NaSrLaWO6 (#216) was studied in HSE06@PBE, where its calculated E_gap equals 4.23 eV.
Measurements on Mg0.5Zn0.5O (alloy) find a band gap of 4.5 eV (film). Within GW (G0W0@PBEsol), MgZnO2 (#166) (-3% (0001) biaxial strain) is found to have a calculated E_gap of 4.82 eV.
breithauptite (NiSb) (P63/mmc) was studied in DFT (PBE), where its electronic density of states near the Fermi level (within about 0.2 eV) equals 0.512 states/eV per atom and its mean carrier speed at the Fermi energy equals 6.649 10⁵ m/s.
Within GFN1-xTB (tight binding), Sn2Si2CGe3 (#160) (-3% (0001) biaxial strain) is found to have an energy relative to the unstrained structure of 18.20 meV per atom and a mean biaxial stress (tension positive) of -4.343 GPa.
H-phase Ti2AlN (-1.6% (0001) biaxial strain) was studied in PW91, where its electronic density of states near the Fermi level (within about 0.2 eV) equals 0.467 states/eV per atom.
Within DFT (PBEsol), PdNi3Ge2Si2 (#6) (+2.4% (100) biaxial strain) is found to have an electronic density of states near the Fermi level (within about 0.2 eV) of 0.323 states/eV per atom and a mean biaxial stress (tension positive) of 5.170 GPa.
SnPO3 (#12) was studied in rev-vdW-DF2, where its mass density equals 3.961 g/cc, its mean nearest-neighbor separation equals 1.704 Å, its a-axis lattice constant equals 4.967 Å, its b equals 12.57 Å, its unit-cell parameter c equals 5.614 Å and its lattice angle β of the conventional cell equals 109.0 °.
Within DFT (PBEsol), Al3PAsSb (P3m1) is found to have a θD from elastic constants of 367.2 K.